Calculated properties

At the transition-state theory on r2SCAN+rVV10 (no better than guessing on published processes) level, the initial uptake of tetrakis(dimethylamido)hafnium after the inhibitor trichloro(propyl)silane (100 Pa; a full layer wherever it stays) on bare W(110) versus amorphous Si3N4 with 4.3 NH2 and 4.3 NH per nm² (precursor at 10 Pa) (remark: this method missed its lab check on sticking probabilities; first steps on ideal surfaces, not a film's selectivity; one patch of a glass that a learned potential made; the slab has a lower form; this approach missed its lab check on selectivity; uptake on Si3N4 is rough; uptake on W(110) is rough) shows a base-10 logarithm of the uptake rate on W(110) relative to Si$_{3}$N$_{4}$ at 150 °C of 31.3.
At the a collision-limit estimate on ωB97M(2)//PBE0-D3(BJ) level, the gas-phase reaction GeCl3(NMe2) → GeCl2(NMe2) + Cl (remark: not checked against measurements) shows an upper-limit estimate of log10(k$_{∞}$ / s⁻¹) at T = 200 °C of -24.0, an upper-limit estimate of log10(k$_{∞}$ / s⁻¹) at T = 300 °C of -16.8 and an upper-limit estimate of log10(k$_{∞}$ / s⁻¹) at T = 400 °C of -11.7.